Computed values

* amorphous InGaZnO$_{4}$, O atom (bonded to 3 In and 1 Zn; 3.75 Å from the defect) at interstitial H (charge +1; as a hydroxyl; nearest metals In at 2.5 Å, Ga at 2.6 Å, Ga at 2.7 Å, Zn at 2.7 Å and In at 3.0 Å): HSE06 on r2SCAN geometries (remark: such values missed their lab check; a learned potential made the glass) electric quadrupole coupling constant C_Q of the O-17 nucleus 2.31 MHz